PBE run on GaS (gallium(II) sulfide), Sb_S defect in a sheet, 1 out of 18 finished: calculated largest spacing between adjacent energy levels near the Fermi level = 1.617 eV, calculated occupied-unoccupied gap = 0.124 eV
PBE run on rhombohedral Zn₂SnGeO₆ (R3, rhombohedral), Sn_Zn⁰ defect (site 2 of 2), supercell of 40 atoms finished: average outward displacement of the defect's nearest neighbors = 0.199 angstrom, largest atomic shift in the host crystal = 0.207 angstrom
PBEsol run on monoclinic Pd₄Ni₂Sn₂Ge (Pm, monoclinic) finished: mean atomic volume = 15.3 Å3/atom
PBE run on ScN (scandium nitride), (001)-oriented slab, thickness of about 9 Å, with substitution of the outermost Sc by In finished: mean distance to the closest neighbouring atom = 2.247 angstrom, distance between the outermost atomic planes = 6.989 angstrom, nearest-neighbor distance between a substituted site and the rest of the film = 2.253 angstrom